Calculated properties

MnZr2S4 [C2/m] / r²SCAN / compression modulus: 72 GPa